Within HISS, the (100) facet of NbCuAl (I4mm) (7.2 Å thick film) is found to have a work function φ of 3.90 eV.
A substitutional titanium impurity at the aluminum site in sodalite-type Ca₄Al₆O₁₃ (1/12 substitution) was studied in PBEsol (remark: doubtful), where its total magnetization of the cell equals 0.479 Bohr magnetons and its largest local spin magnetic moment μ_spin equals 0.413 Bohr magnetons.
A neutral vacant germanium site (next to 2 Ge, 3 Sc and 4 Y) in YScGe₂ (Pmc2₁) (32-atom supercell, elemental reference states) was studied in PET-OMat-S (machine-learned potential), where its defect formation energy equals 2.11 eV.
A 2D sheet of Mo₂S₂SeTe (Pm) (2 monolayers) was studied in r2SCAN+D3(BJ) (remark: doubtful), where its ionization potential equals 4.59 eV.
Within HSE06, the (112̄0) facet of Ni₃Au₂CuSn₆ (P3̄1m) (10.6 Å thick film) is found to have a work function φ of 4.44 eV.
LaNbSi₃ (P6₃/mmc) was studied in r2SCAN, where its calculated band-gap energy equals 0.00 eV.
Within r2SCAN, Mg2Ir2Si (P4/mbm) is found to have a DOS near EF (about ±0.2 eV) of 0.426 states/eV per atom.
Within HISS, the (110) facet of Zr₄FeGa (P4/mcc) (9.1 Å thick film) is found to have a calculated band-gap energy of 0.00 eV.
Within MGGAC, the (112̄0) facet of FeIr₂ (P3̄m1) (6.7 Å thick film) is found to have a DOS near EF (about ±0.2 eV) of 0.912 states/eV per atom, a spin polarization near the Fermi level of -11.66 % and a largest local spin magnetic moment μ_spin of 3.392 Bohr magnetons.
Neutral hydrogen at an interstitial site in Cu₄Al₃ (R3̄) (28-atom host supercell, Al-rich regime) was studied in PET-OMat-S (machine-learned potential), where its defect formation energy equals 1.08 eV.
Within PBEsol, Ba3Ag2Sn2 (C2/m) is found to have a Debye characteristic temperature from elastic data of 155.3 K.
Within PBEsol, TaNb2Mo2W6 (Cm) is found to have a volume per atom of 16.0 Å3/atom.
The (101̄0) facet of Ta₂RuN₃ (P6̄2m) (17.7 Å thick film) was studied in HSE12 (remark: doubtful: it includes the strain energy of another functional's geometry), where its surface energy per unit area equals 3.37 J m-2.
Within LDA, Y₃ScO₆ (R3̄) is found to have a calculated widest band gap in the vicinity of the Fermi level of 4.520 eV and a calculated energy gap between occupied and unoccupied states of 4.520 eV.
Within HSE06, AuAg₄ (I4/m) is found to have a calculated band-gap energy of 0.00 eV.
Within HSE06, the (101̄0) facet of ScAuSn (P6₃mc) (7.8 Å thick film) is found to have a DOS near EF (about ±0.2 eV) of 0.423 states/eV per atom.
Within HSE06, Sc₅HfN₆ (C2/m) is found to have a calculated band-gap energy of 0.00 eV.
Within PBEsol, Co3CuSn6 (P3m1) is found to have an enthalpy of formation of -0.09 eV atom⁻¹.
Within HSE06, the (100) facet of WCo₃ (Pmmn) (4.0 Å thick film) is found to have a work function φ of 4.88 eV.
Within EAM (force field), CoAg₂Al₂ (R3m) (remark: without LO-TO splitting) is found to have an ω_max(Γ) of 277 cm-1.
The (100) facet of Pt₅Ag₄ (I4/mmm) (8.5 Å thick film) was studied in r2SCAN, where its surface energy per unit area equals 1.78 J m-2.
A substitutional tantalum impurity at the lutetium site in zircon LuVO₄ (1/6 substitution) was studied in PBEsol (remark: doubtful), where its ΔE_sub equals 4.17 eV.
Within HSE06, Cs₂MgFeH₆ (P3̄m1) is found to have a bulk modulus B0 of 22 GPa.
Sc₂InAl₃N₆ (P3̄m1) was studied in r2SCAN, where its lattice parameter along the a axis equals 3.049 Å and its c-axis lattice parameter equals 14.93 Å.